Computed values

NaVSO3F4 (space group P2_1/m, No. 11); r2SCAN+U; crystal density 2.54 g/cm^3; energy above the convex hull of competing phases 37 meV/atom
magnesium molybdenum oxide (MgMoO) (space group Cm, No. 8), NM calculation; DFT (r2SCAN); crystal density 6.52 g/cm^3; E_coh 5.20 eV per atom; density of states at the Fermi level 0.268 per eV per atom